When monoclinic ordered As4Se0.5S2.5 (space group C2/m) is calculated with MACE-MPA-0 (machine-learned potential) (remark: doubtful: it includes the strain energy of another functional's geometry), the formation energy from the elements is -0.03 eV atom⁻¹.
When cubic YAgCuPb (space group F-43m) is calculated with PET-OMat-S (machine-learned potential), the formation energy from the elements is -0.22 eV atom⁻¹.